{"compound": "ZnO", "system": "selenium replacing oxygen, charge-state-specific ground-state geometry", "method": "HSE06 hybrid DFT", "remark": "it may have changed its form; not checked against measurements", "change in defect formation energy at -1% strain under uniaxial stress along [100] for charge state +1, most favorable orientation, Fermi level at the VBM [meV]": 41}
{"compound": "F-Ge(110) surface with each top Ge atom singly terminated", "system": "etch step (*Ge)(*GeF)2GeF + HF(g) → (*GeF)2GeF2 + *GeH (HF breaking the Ge-Ge back bond), simulation cell of 1.36 nm²", "method": "transition-state theory on HSE06-D3(BJ)//r2SCAN+rVV10 with a ωB97M-V cluster correction", "remark": "r2SCAN+rVV10 missed its lab check on barriers", "log10 of the elementary-step rate per free surface site in s⁻¹ from the gas at p = 1 Torr and T = 25 °C": -18.3, "log10 of the elementary-step rate per free surface site in s⁻¹ from the gas at p = 1 Torr and T = 250 °C": -9.0, "log10 of the elementary-step rate per free surface site in s⁻¹ from the gas at p = 1 Torr and T = 600 °C": -4.0, "log10 of the rate constant in s⁻¹ for reaction from the adsorbed state at 25 °C": -13.3, "log10 of the rate constant in s⁻¹ for reaction from the adsorbed state at 250 °C": -2.1, "log10 of the rate constant in s⁻¹ for reaction from the adsorbed state at 600 °C": 3.9}